Computed values

[PBEsol] α-cesium hydrogen difluoride (I4/mcm): bulk modulus B = 22 GPa